formula; space group; method; remark; result
TaFeCa2O6; #14; HSE; -; highest Fe on-site moment magnitude within atom-centered spheres 4.07 μ_B
Cu2TlRb3F9; #164; HSE; -; highest Cu on-site moment magnitude within atom-centered spheres 0.83 μ_B
VZr2Ba3O9; #12; HSE; -; highest V on-site moment magnitude within atom-centered spheres 0.79 μ_B
CuAl2O4; I41/amd; HSE; -; highest Cu on-site moment magnitude within atom-centered spheres 0.79 μ_B
CuAcKO3; #12; HSE; -; highest Cu on-site moment magnitude within atom-centered spheres 0.63 μ_B
TiK6F12; #148; HSE; -; highest F on-site moment magnitude within atom-centered spheres 0.34 μ_B
U2ScBa3O9; #8; HSE; -; highest U on-site moment magnitude within atom-centered spheres 1.59 μ_B
Fe4Cu3NdO12; #204; HSE; 4f moments left out; highest Fe on-site moment magnitude within atom-centered spheres 3.98 μ_B
BaAgW2O8; P-1; HSE; -; highest Ag on-site moment magnitude within atom-centered spheres 0.49 μ_B
La2U2O7; Fd-3m; HSE; -; highest U on-site moment magnitude within atom-centered spheres 1.65 μ_B
In2PdK3O6; #12; HSE; -; "highest Pd on-site moment magnitude within atom-centered spheres 0.57 μ_B; highest O on-site moment magnitude within atom-centered spheres 0.15 μ_B"
MnLiNaO3; #12; HSE; -; highest Mn on-site moment magnitude within atom-centered spheres 2.66 μ_B